Simulation summary

Within CCSD(T)//ωB97X-D3(BJ), e + YO(OH) → OH + YO+ + 2e (dissociative ionization, gas phase) (remark: not checked against measurements) is found to have a thermochemical reaction threshold ΔE(0 K) of 10.67 eV.
PtF⁺ formation from gas-phase PtOF (e⁻ + PtOF → PtF⁺ + O + 2e⁻) was studied in PBE0-D3(BJ)//ωB97X-D3(BJ) (remark: not checked against measurements; a ground state's spin is unsure), where its thermochemical reaction threshold ΔE(0 K) equals 14.24 eV.
Within PBE0-D3(BJ)//ωB97X-D3(BJ), the CF3CF2CFCF2CF3⁻ + F dissociation channel of electron attachment to an isolated C5F12 molecule (parent molecule: perfluoropentane) (remark: not checked against measurements) is found to have a thermochemical reaction threshold ΔE(0 K) of 2.07 eV.
Within ωB97M-V//ωB97X-D3(BJ), the gas-phase dissociative ionization e⁻ + AlH2(vinyl) → AlH2⁺ + C2H3 + 2 e⁻ (remark: not checked against measurements) is found to have a thermochemical reaction threshold ΔE(0 K) of 10.94 eV.
Within r2SCAN-D4//ωB97X-D3(BJ), the gas-phase dissociative ionization e⁻ + SiCl2(NEt2) → SiCl(NEt2)⁺ + Cl + 2 e⁻ (remark: not checked against measurements) is found to have a thermochemical reaction threshold ΔE(0 K) of 11.00 eV.
the gas-phase dissociative electron attachment e⁻ + Cu(dmap) → Cu + dmap⁻ (dmap: 1-dimethylamino-2-propoxo) was studied in r2SCAN-D4//ωB97X-D3(BJ) (remark: not checked against measurements), where its thermochemical reaction threshold ΔE(0 K) equals 1.33 eV.
the gas-phase dissociative ionization e⁻ + GeH3(SMe) → GeH3⁺ + SMe + 2 e⁻ was studied in CCSD(T)//ωB97X-D3(BJ) (remark: not checked against measurements), where its thermochemical reaction threshold ΔE(0 K) equals 11.13 eV.
NH2⁻ formation from Zr(NH2)4 by gas-phase DEA with loss of neutral Zr(NH2)3 was studied in B2GP-PLYP-D3(BJ)//ωB97X-D3(BJ) (remark: not checked against measurements), where its thermochemical reaction threshold ΔE(0 K) equals 3.61 eV.
Within PBE0-D3(BJ)//ωB97X-D3(BJ), the gas-phase dissociative electron attachment e⁻ + Ir(EtCp)(C2H4)2 → Ir(C2H4)2 + EtCp⁻ (remark: not checked against measurements) is found to have a thermochemical reaction threshold ΔE(0 K) of 2.17 eV.
dissociative ionization of gaseous Mn(OAc) by electron impact yielding Mn⁺ + OAc + 2 e⁻ was studied in CCSD(T)//ωB97X-D3(BJ) (remark: not checked against measurements), where its thermochemical reaction threshold ΔE(0 K) equals 11.23 eV.
Within ωB97M-V//ωB97X-D3(BJ), the SiH3⁺ + TaCl4 + 2e⁻ fragmentation channel of gas-phase Ta(SiH3)Cl4 under electron impact (remark: not checked against measurements) is found to have a thermochemical reaction threshold ΔE(0 K) of 9.83 eV.
the gas-phase ion-pair formation e⁻ + HfEt(NMe2)2 → Hf(NMe2)2⁺ + C2H5⁻ + e⁻ was studied in ωB97M-V//ωB97X-D3(BJ) (remark: not checked against measurements), where its thermochemical reaction threshold ΔE(0 K) equals 8.77 eV.
the gas-phase ion-pair formation e⁻ + TaO → Ta⁺ + O⁻ + e⁻ was studied in r2SCAN-D4//ωB97X-D3(BJ) (remark: not checked against measurements; an atom's spin-orbit lowering may be too small), where its thermochemical reaction threshold ΔE(0 K) equals 13.91 eV.
Within r2SCAN-D4//ωB97X-D3(BJ), the gas-phase dissociative ionization e⁻ + ZnMe(NC4H8) → Zn(NC4H8)⁺ + CH3 + 2 e⁻ (ligand: pyrrolidino) (remark: not checked against measurements) is found to have a thermochemical reaction threshold ΔE(0 K) of 9.89 eV.
electron-impact ion-pair formation from gas-phase TaOF giving TaO⁺ and F⁻ was studied in PBE0-D3(BJ)//ωB97X-D3(BJ) (remark: not checked against measurements), where its thermochemical reaction threshold ΔE(0 K) equals 10.52 eV.
Within ωB97M-V//ωB97X-D3(BJ), the formation of the loosely bound complex CH2ClCHCl⁻ and a free H atom by DEA to CH2ClCH2Cl in the gas phase (parent molecule: 1,2-dichloroethane) (remark: not checked against measurements) is found to have a thermochemical reaction threshold ΔE(0 K) of 1.00 eV.
Within ωB97M-V//ωB97X-D3(BJ), the gas-phase dissociative ionization e⁻ + Nb(NtBu)(OH)2 → Nb(NtBu)(OH)⁺ + OH + 2 e⁻ (remark: not checked against measurements) is found to have a thermochemical reaction threshold ΔE(0 K) of 11.65 eV.
Within ωB97M-V//ωB97X-D3(BJ), the gas-phase dissociative ionization e⁻ + BMe2(OCH2CF3) → BMe(OCH2CF3)⁺ + CH3 + 2 e⁻ (remark: not checked against measurements) is found to have a thermochemical reaction threshold ΔE(0 K) of 10.48 eV.
the gas-phase dissociative ionization e⁻ + MoO(OH) → Mo(OH)⁺ + O + 2 e⁻ was studied in CCSD(T)//ωB97X-D3(BJ) (remark: not checked against measurements; some of this molecule's thresholds have a large triples correction), where its thermochemical reaction threshold ΔE(0 K) equals 14.36 eV.
the gas-phase dissociative ionization e⁻ + Si(NMe2)2(OEt) → Si(NMe2)2⁺ + OEt + 2 e⁻ was studied in PBE0-D3(BJ)//ωB97X-D3(BJ) (remark: not checked against measurements; a structure keeps a stray imaginary mode), where its thermochemical reaction threshold ΔE(0 K) equals 10.18 eV.
the gas-phase dissociative ionization e⁻ + ZrCl4(NHMe2) → ZrCl3(NHMe2) + Cl⁺ + 2 e⁻ was studied in r2SCAN-D4//ωB97X-D3(BJ) (remark: not checked against measurements), where its thermochemical reaction threshold ΔE(0 K) equals 17.78 eV.
the RhCl2 + O⁻ channel of DEA to gaseous RhOCl2 was studied in ωB97M-V//ωB97X-D3(BJ) (remark: not checked against measurements; unsure, as CCSD(T) disagrees), where its thermochemical reaction threshold ΔE(0 K) equals 1.65 eV.
the gas-phase dissociative electron attachment e⁻ + MoEtCl → MoEt + Cl⁻ was studied in CCSD(T)//ωB97X-D3(BJ) (remark: not checked against measurements), where its thermochemical reaction threshold ΔE(0 K) equals 0.90 eV.
the gas-phase dissociative ionization e⁻ + WOCl4(OMe2) → WOCl3(OMe2) + Cl⁺ + 2 e⁻ was studied in r2SCAN-D4//ωB97X-D3(BJ) (remark: not checked against measurements), where its thermochemical reaction threshold ΔE(0 K) equals 15.88 eV.